DFT results

Compound & Method & Remark & Result \\
\hline
Fddd TiGe$_2$ (010)/Fm$\bar{3}$m PbS (111) & r2SCAN+rVV10 & this method failed a lab check: work of separation & separation work 0.428 J/m^2 \\
Fm$\bar{3}$m LiF (100)/F$\bar{4}$3m AlSb (100) & r2SCAN+rVV10 & - & separation work 0.386 J/m^2; shortest nearest-neighbor distance across the interface 1.86 Å; interface dipole Δ -2.56 eV \\